Computed values

In8Te3Se3S2, sheet by r2SCAN meta-GGA → energy of mixing from In4Se3S and In4Te3S as such sheets 0.024 meV/atom
In4TeSe2S, atomically thin sheet by r2SCAN meta-GGA → energy of mixing from In4Se3S and In4Te3S as such sheets 1.155 meV/atom